Computed values

According to GGA-PBEsol, CsK2I3 [P-3m1] has a compression modulus of 11 GPa. According to PET-OMat-S (machine-learned potential), LaSc₃O₆ [R-3] has a compression modulus of 127 GPa.